| compound | system | method | remark | result |
|---|---|---|---|---|
| the reaction CH3NCH2* + O* → CH3NCH* + OH* on Ru(0001) | - | harmonic transition-state theory on rev-vdW-DF2 | this method missed its lab check on barriers | 200 °C forward rate constant per site at unit coverages, log10(k/s⁻¹) 0.9; 300 °C forward rate constant per site at unit coverages, log10(k/s⁻¹) 3.1; 400 °C forward rate constant per site at unit coverages, log10(k/s⁻¹) 4.6; log10 of the backward rate constant in site⁻¹ s⁻¹ at 300 °C and unit coverages 4.2 |
| CH3CHC(O)CCHC(a) → CH2CHC(O)CCHC(a) + H(a) on the Mo(110) facet | - | harmonic transition-state theory on r2SCAN+rVV10//rev-vdW-DF2 | the same calculation in rev-vdW-DF2 missed its lab check on barriers | log10(k_f/s⁻¹) at 200 °C 10.9; log10(k_f/s⁻¹) at 300 °C 11.3; log10(k_f/s⁻¹) at 400 °C 11.5; log10 of the backward rate constant in site⁻¹ s⁻¹ at 300 °C and unit coverages 4.3 |
| reaction (Cp)* → cyclo[CCHCHCHCH]* + H* on Rh(111) precovered with 4.0 CO per nm² | surface cell area 1.01 nm² | harmonic transition-state theory on r2SCAN+rVV10//rev-vdW-DF2 | the same calculation in rev-vdW-DF2 missed its lab check on clean surfaces' barriers; the slab's lower magnetic state isn't used | log10(k_f/s⁻¹) at 200 °C 1.5; log10(k_f/s⁻¹) at 300 °C 3.6; log10(k_f/s⁻¹) at 400 °C 5.1; log10 of the backward rate constant in site⁻¹ s⁻¹ at 300 °C and unit coverages 9.2 |